First-principles data

[HSE] α-Al2O3, nearest-neighbor Hf_Al–H_i pair, charge +1, spin 1/2, about C1 symmetry, nucleus: Al with 6 O at 1.84 to 2.01 Å, 3.49 Å from the atom with the most spin (remark: this charge is never the stable one; the isotropic part lacks core polarization): smallest-magnitude principal value of the ²⁷Al hyperfine tensor = 4.24 MHz, aluminum-27 A-tensor principal value ranked second by magnitude = 4.42 MHz, largest-magnitude principal value of the ²⁷Al hyperfine tensor = 7.39 MHz
[ωB97X-D3(BJ)] gaseous Rh(CH3CH2O)(C2H4)2: permanent electric dipole moment (μ) = 1.85 D